Simulation summary

When the (010) surface of Ga4NP2As in Cm (7.4 Å film) is calculated with PET-OMAD-S (machine-learned potential), the surface energy is 0.70 J/m2. We ran PBEsol+DMFT on Co incorporated on the Al sublattice in manganese aluminum (MnAl) in Pm-3m, No. 221 (1 in 16) and found that its largest lasting moment of a d shell in the paramagnet is 2.676 μB and its largest instantaneous moment of a d shell is 3.045 μB. We ran r2SCAN meta-GGA on B incorporated on the N sublattice in Y4CNSe2 in P2/m, No. 10 (1 in 4) and found that its substitution energy is 2.92 eV. When a neutral vacancy on the O sublattice in NiSbO2 in C2221, No. 20 (32-atom cell) is calculated with r2SCAN meta-GGA, the mean outward shift of the defect site's first shell of neighbours is -0.268 Å and the largest shift of a host atom is 0.826 Å. When Ga substituting for In (site 3 of 3) in Ca2In8Sn in Cmmm (1 in 24) is calculated with HSE06 hybrid DFT, the density of states within about 0.4 eV of the Fermi level is 0.433 states/eV per atom. We ran r2SCAN+D3(BJ) on a free-standing 2D crystal of W3Mo2S6Se4 in Cm, No. 8 (2 layers) and found that its cleavage energy is 0.48 J/m2. When Se substituting for I (5-fold site) in CsCaI3 in Cmcm (1 in 18) is calculated with r2SCAN meta-GGA, the substitution energy is 2.05 eV. We ran HSEsol on Sc8CdGa23 in P4/mmm, No. 123 and found that its density of states within about 0.4 eV of the Fermi level is 0.285 states/eV per atom.